Simulation summary

C28H26N4S4 [P-1], at 1.5 GPa / r²SCAN+D3(BJ) / lowest optical phonon at the zone centre (negative if imaginary) 41.65 cm⁻¹
Al2 As1 Ga1 In3 N5 [Cm], -1% uniaxial strain along [010] / PBEsol / density of states within about 0.4 eV of the Fermi level 0.096 states/eV per atom / energy relative to the unstrained cell 0.789 meV/atom / uniaxial stress, positive in tension -1.576 GPa
C12H16CdN2S8 [C2/m], +0.8% biaxial strain in the (010) plane / r²SCAN+D3(BJ) / longest distance from N to its first shell of neighbours 1.341 Å / strain normal to the (010) plane -1.035 %
Bi1 Ge1 Se2 Y4 [Imma], -1% biaxial strain in the (001) plane / PET-MAD-S 1.6 (machine-learned potential) / volume 26.0 Å³ per atom
C1 Ru6 Zr2 [Fm-3m] / PBEsol / density of states within about 0.2 eV of the Fermi level 0.928 states/eV per atom
Co2 Ni1 Zr2 [Immm], -0.8% biaxial strain in the (001) plane / PBEsol / density of states within about 0.2 eV of the Fermi level 1.133 states/eV per atom / energy relative to the unstrained cell 1.267 meV/atom / mean in-plane stress, positive in tension -1.884 GPa
Nb3 S6 Se2 Ti1 [R-3m] / r2SCAN / density 4.572 g/cm³ / mean distance to the nearest neighbour 2.479 Å / lattice constant a 7.025 Å / lattice constant c 17.26 Å / mean distance from the Nb site to its 6 nearest neighbours 2.514 Å
cubic double perovskite strontium aluminum niobate, +2.4% uniaxial strain along [111] / r2SCAN / volume 12.0 Å³ per atom
Ge1 Pb1 Si3 [Imm2] / WC (remark: doubtful: it includes the strain energy of another functional's geometry) / formation energy 0.23 eV per atom
Se1 Sn2 Te1, 2D sheet / sX-LDA / theoretical smallest direct gap 0.749 eV
Au4 In1 Sb3 [Cmmm] / r2SCAN / density of states within about 0.2 eV of the Fermi level 0.449 states/eV per atom
Al1 Nb1 Ru4 [F-43m] / r2SCAN / density of states within about 0.2 eV of the Fermi level 1.089 states/eV per atom / shear modulus (Hill average) 48.18 GPa / Young's modulus (Hill average) 135.9 GPa / elastic constant C11 283.3 GPa / elastic constant C12 235.8 GPa / elastic constant C44 77.11 GPa